Simulation summary

Calculations on the gas-phase reaction Si(CH3)3(N(C(CH3)(NCH(CH3)2))(CH(CH3)2)) → CH3CH(CH3)NC(CH3)NC(CH3)CH3 + SiH(CH3)3 with optB88-vdW//PBE0-D3(BJ) (remark: not checked against measurements) yield a 298 K enthalpy of reaction of 111.3 kJ/mol.
Calculations on the gas-phase dissociation Ga(CH2tBu)Cl2 → GaCl2 + CH2tBu with r²SCAN-D4//ωB97X-D3(BJ) (remark: not checked against measurements) yield a dissociation energy at 0 K of 2.89 eV.
With r²SCAN with a full core hole, we obtain for an O atom (neighbours Ga at 1.81 Å (which has 4 O), Zn at 1.99 Å (4 O), In at 2.06 Å (4 O); 1.8 Å from the defect) at an O vacancy (charge +2; the missing O was bonded to 3 In and 1 Ga; nearest metals Ga at 2.1 Å, In at 2.4 Å, In at 2.4 Å, In at 2.6 Å and In at 3.1 Å) in InGaZnO4 in a low-density amorphous state at 5.53 g/cm³ (1 eV broadening, energies calibrated against the measured ZnO peak) (remark: such values missed their lab check; a learned potential made the glass) an E_onset (O K-edge, σ = 0.25 Mb) of 531.87 eV, an E_centroid (O K-edge XAS, 528–548 eV) of 538.53 eV, an O K-edge XANES peak energy (peak 1 of 3) of 533.4 eV, an O K-edge absorption peak energy (2nd of 3 peaks) of 535.7 eV and a position of the 3rd of 3 oxygen K-edge X-ray absorption peaks of 543.2 eV.
Calculations on the etch step (*O)Si(OH)3 + HF(g) → *OH + SiF(OH)3(g) (HF breaking the last Si-O back bond; once the site has reacted with 2 H2O) on α-cristobalite SiO2(101) with 4.9 single silanols per nm² (1.63 nm² cell) with rev-vdW-DF2//r²SCAN+rVV10 (remark: r2SCAN+rVV10 missed its lab check on barriers) yield a barrier height ΔE‡ above the adsorbed pre-reaction complex of 1.44 eV, a ΔE_TS vs. isolated reactants of 0.73 eV and an E_a,rev (from adsorbed products) of 1.56 eV.